Computed values

According to r²SCAN+rVV10, a (211)-oriented pyrochlore Cd2Sb2O7 surface has a semilocal ionisation energy of 7.15 eV and a semilocal electron affinity of 5.79 eV.
According to r²SCAN+rVV10, a (0001)-oriented Rb2Ca2Mg3(CO3)6 surface (space group R-3) has a semilocal ionisation energy of 2.25 eV and a semilocal electron affinity of -2.70 eV.
According to r²SCAN+rVV10, a (100)-oriented LaBi2O4I surface (space group P4/mmm) has a semilocal ionisation energy of 5.32 eV and a semilocal electron affinity of 3.69 eV.
According to r²SCAN+rVV10, a (010)-oriented TiOBr2 surface (space group Imm2) has a semilocal ionisation energy of 7.09 eV and a semilocal electron affinity of 5.41 eV.
At the r²SCAN+rVV10 level, a (110)-oriented half-Heusler HfRhSb surface shows a semilocal ionisation energy of 4.35 eV and a semilocal electron affinity of 3.10 eV.
According to r²SCAN+rVV10, the (010) surface of LiGaO2 (space group Pmc21) has a semilocal ionisation energy of 6.47 eV and a semilocal electron affinity of 2.69 eV.
At the r²SCAN+rVV10 level, a (0001)-oriented Na2PbF6 surface (space group R-3) shows a semilocal ionisation energy of 9.96 eV and a semilocal electron affinity of 5.97 eV.
According to r²SCAN+rVV10, the (010) surface of Be2Al3As3I4 (space group C2221) has a semilocal ionisation energy of 5.35 eV and a semilocal electron affinity of 3.09 eV.
At the r²SCAN+rVV10 level, a (001)-oriented Bi2ZrO4Cl2 surface (space group I4/mmm) shows a semilocal ionisation energy of 7.33 eV and a semilocal electron affinity of 4.51 eV.
According to r²SCAN+rVV10, the (0001) surface of BaAs4O6Te (space group P6/mmm) has a semilocal ionisation energy of 5.06 eV and a semilocal electron affinity of 4.06 eV.
At the r²SCAN+rVV10 level, a (110)-oriented CuAlSiTe4 surface (space group I-4) shows a semilocal ionisation energy of 5.46 eV and a semilocal electron affinity of 4.35 eV.
At the r²SCAN+rVV10 level, a (100)-oriented CuAu-ordered Ga0.5Al0.5As surface shows a semilocal ionisation energy of 5.37 eV and a semilocal electron affinity of 3.82 eV.
According to r²SCAN+rVV10, a (100)-oriented MgIn2Se4 surface (space group I-4) has a semilocal ionisation energy of 6.93 eV and a semilocal electron affinity of 5.07 eV.
According to r²SCAN+rVV10, a (101)-oriented SrS3 surface (space group P-421m) has a semilocal ionisation energy of 4.97 eV and a semilocal electron affinity of 3.14 eV.
According to r²SCAN+rVV10, a (0001)-oriented FrSbO3 surface (space group R-3) has a semilocal ionisation energy of 4.06 eV and a semilocal electron affinity of 1.08 eV.
At the r²SCAN+rVV10 level, a (0001)-oriented Te5O12F6 surface (space group P-3) shows a semilocal ionisation energy of 9.93 eV and a semilocal electron affinity of 7.36 eV.
According to r²SCAN+rVV10, a (0001)-oriented In2Ga2Sn5S16 surface (space group P-3m1) (atoms: as cut) has a semilocal ionisation energy of 6.89 eV and a semilocal electron affinity of 6.83 eV.
According to r²SCAN+rVV10, a (001)-oriented PbSb2F14 surface (space group P-1) has a semilocal ionisation energy of 10.63 eV and a semilocal electron affinity of 7.70 eV.
At the DFT (r2SCAN) level, a (100)-oriented TlAlSiS4 surface (space group P2) (atoms: as cut) shows a semilocal ionisation energy of 3.51 eV and a semilocal electron affinity of 1.11 eV.
According to r²SCAN+rVV10, a (010)-oriented KBiO2 surface (space group C2/c) has a semilocal ionisation energy of 3.93 eV and a semilocal electron affinity of 1.90 eV.
According to r²SCAN+rVV10, a (0001)-oriented YOF surface (space group P-3m1) has a semilocal ionisation energy of 6.79 eV and a semilocal electron affinity of 1.37 eV.
At the r²SCAN+rVV10 level, the (111) surface of vacancy-ordered double perovskite Cs2PdBr6 (space group Fm-3m) (against: TiO2) shows a semilocal ionisation energy of 6.27 eV and a semilocal electron affinity of 5.54 eV.
According to r²SCAN+rVV10, a (10-11)-oriented Li2OsO5 surface (space group R32) has a semilocal ionisation energy of 6.86 eV and a semilocal electron affinity of 4.66 eV.
At the r²SCAN+rVV10 level, a (001)-oriented ordered Tl3SeI0.5Br0.5 surface (space group Pmn21) shows a semilocal ionisation energy of 4.30 eV and a semilocal electron affinity of 3.29 eV.